compound  space group  theory  result
Ni2 Pd1 Se4  No. 227  DFT-r2SCAN  avg. spin mag. moment per Ni (own + induced) 0.20 Bohr magnetons
Fe1 K2 O7 P2  No. 113  r²SCAN+U  avg. spin mag. moment per Fe (own + induced) 4 Bohr magnetons
discandium carbide  No. 166  DFT-r2SCAN  avg. spin mag. moment per Sc (own + induced) 0.08 Bohr magnetons
Ba2SmOsO6  Fm-3m  DFT-r2SCAN  avg. spin mag. moment per Os (own + induced) 2.85 Bohr magnetons
Fe1 Fr2 S2  No. 72  r²SCAN+rVV10  avg. spin mag. moment per Fe (own + induced) 4 Bohr magnetons
La1 Zn5 Zr4  No. 123  DFT-r2SCAN  avg. spin mag. moment per La (own + induced) 0.17 Bohr magnetons
Eu2 H2 O3  No. 164  r²SCAN+U  avg. spin mag. moment per Eu (own + induced) 6.99 Bohr magnetons
Cr2 Ni1 Ru1  No. 123  DFT-r2SCAN  avg. spin mag. moment per Cr (own + induced) 1.64 Bohr magnetons